DFT results

* ordered Ge0.5Si0.5O2 [Cmmm, orthorhombic], +1.6% (010) biaxial strain: rigid-ion Morse (force field) cell volume per atom 9.1 Å³ per atom
* Cs2HfF6 [P-3m1]: HSE06 calculated bandgap energy 9.37 eV
* SrZnSb [C2/m, monoclinic]: r²SCAN hole eff. mass (directional harmonic avg.) 0.375 m0
* HfTe [P-6m2], at 2 GPa: TM cell volume per atom 22.2 Å³ per atom
* Y6O [P-31m]: SevenNet-l3i5 (machine-learned potential) E_form -0.99 eV/atom
* ordered Cs1.5Rb0.5AuAs [Pm, monoclinic]: PBEsol B0 18 GPa
* YAlN2 [P3m1, trigonal]: HSE06 calculated Eg^dir 3.612 eV
* Al5PBi2Sb2 [Imm2]: TPSS (remark: doubtful: it includes the strain energy of another functional's geometry) E_form -0.06 eV/atom